Simulation summary

α-cristobalite SiO2(101) with 4.9 single silanols per nm², band of the umbrella of CH3 bonded to C (mixed with the wag of CH2 bonded to C and N; 8 modes per cell) at the reacting site after the step O-H* + Hf(NEt2)4 → O-Hf(NEt2)3* + HNEt2, 1.6 nm² cell | PBEsol (remark: not checked against measurements; the product may have lower forms; rough, from few k-points) | infrared band strength per cell, summed over the two in-plane axes: 59 km/mol
bare beta-Si$_{3}$N$_{4}$ (0001), band of the torsion of CH3 bonded to N (mixed with the skeletal bend at Si bonded to three C and N; one mode per cell) at the reacting site after the step SiMe3(NMe2) → SiMe3* + NMe2*, A$_{cell}$ = 1.5 nm² | r2SCAN+rVV10 (remark: not checked against measurements; the product may have lower forms; less sure, as it couples to atoms that were held) | integrated IR absorption intensity per cell, polarised along the surface normal: 1.6 km/mol
Si(100)-(2×1) surface made up of H–Si–Si–NH$_{2}$ dimers with all NH$_{2}$ groups on one side of the row, band of the rock of NH2 bonded to Si (2 modes per cell) at the reacting site after the step N-H* + HfCl4 → N-HfCl3* + HCl, A$_{cell}$ = 1.2 nm² | rev-vdW-DF2 (remark: not checked against measurements; the product may have lower forms) | integrated IR absorption intensity per cell, polarised along the surface normal: 0.4 km/mol